Simulation summary

When the reaction CHC(CH)O* → CHC(C)O* + H* on Ru(10-15) is calculated with r2SCAN+rVV10//rev-vdW-DF2 (remark: not checked against measurements), the reaction energy at infinite separation of the adsorbed species is -0.38 eV.